{"formula": "KAgBr₂", "sg": "P3̄m1, #164", "xc": "LDA", "hole mass (harmonic mean over directions) [m_e]": 1.024}